Computed values

Compound	System	Functional	Remark	Result
C dangling bond (backed by three Si, a C adatom on the hollow site) near the interface of SiO2 on the polar faces of 4H-SiC (model 4)	0.4 Å into the amorphous SiO2 from interface 1, the Si face (0001) of 4H-SiC against SiO2	HISS	one site in one model; the same calculation in HSE06 missed its lab check	effective correlation energy U for defect charge q = 0 2.24 eV
gas-phase CH2BrI fragmenting into CHBrI and atomic hydrogen	-	B2GP-PLYP-D3(BJ)//ωB97X-D3(BJ)	not checked against measurements	BDE(0 K) 4.03 eV